DFT results

compound  space group  case  method  remark  result  experiment
fluorite-type CoSi₂(111) surface  No. 225  thickness t = 15.3 Å  RPBE  -  E_vac − E_F 5.0 eV  CoSi2 (Fm-3m): work function = 4.4 eV
tetragonal Mn-Sn compound MnSn₂(101) surface  No. 140  thickness t = 8.2 Å  DFT (PBEsol)  -  DOS near E_F (about ±0.2 eV) 0.623 states/eV per atom; spin polarization P close to the Fermi level -22.71 %; largest atomic spin magnetic moment 2.657 μ_B  -
orthorhombic Si₅C₃Ge₂  No. 44  -  optB88-vdW  doubtful: it includes the strain energy of another functional's geometry  formation energy from the elements 0.2 eV atom⁻¹  -
rutile SnO2  P42/mnm  neutral Sn vacancy, 24-atom cell  PW91  -  total magnetic moment per cell 4 μ_B; largest atomic spin magnetic moment 0.651 μ_B  -
monoclinic ScNbSe₄ (scandium niobium selenide)  No. 10  -  rev-vdW-DF2  -  atomic volume 24 Å³ per atom  -
monoclinic TiSn₄S₁₀ (titanium tin sulfide)  No. 12  2D sheet, 2-layer  PBE+D3(BJ)  -  IP 6.5 eV  -
wurtzite AlN(112̄0) surface  -  thickness t = 9.4 Å  revPBE  doubtful: it includes the strain energy of another functional's geometry  E_surf 2.1 J/m2  -
Sb2SeTe2  R3m  sheet, 1 layer  HSEsol  doubtful  IP 5.2 eV  -